Formula  Space group  Functional  net spin moment [μB per atom]
NaTl$_{2}$ScBr$_{6}$  Fm$\bar{3}$m, cubic  r2SCAN+rVV10  0.00
rocksalt cadmium(II) selenide  -  DFT (PBEsol)  0.00